Computed values

Task: estimate the PBEsol result for an As_P center in PdWP2 [P6_3/mmc, No. 194] (1 in 16).
Answer: ΔE_sub 0.66 eV

Task: estimate the LDA result for a Br_S center (site 3 of 4) in PbSn3S4 [Pm, No. 6] (1 in 16) (remark: doubtful: it includes the strain energy of another functional's geometry).
Answer: ΔE_sub 0.14 eV

Q: What does AM05 give for Zn substituting for Sn in TiRuIrSn [I-4m2] (1 in 8) (remark: doubtful: it includes the strain energy of another functional's geometry)?
A: The ΔE_sub is 0.09 eV.

Task: estimate the HSE06 result for a Bi_Ge center in ordered Ge0.5Si2Sn0.5C2 [Cm, No. 8] (1 in 5).
Answer: ΔE_sub 1.95 eV